Calculated properties

A surface Al atom (bonded to 3 N, and to F of the adsorbate; 1.7 Å below the adsorbate-free surface's top heavy atom) beside reacted CF2 (split into C (on Al and N) and 2 × F (on Al)) on AlN (0001) face with adsorbed fluorine (F/top-layer Al atomic ratio = 0.75) (coverage 1.00 per nm²) was studied in r2SCAN+rVV10 (remark: the slab has an unscreened polarization field; other products may be lower), where its shortest bond length Al-N equals 1.89 Å, its longest bond length Al-N equals 1.92 Å and its bond length Al-F (to the adsorbate) equals 1.69 Å.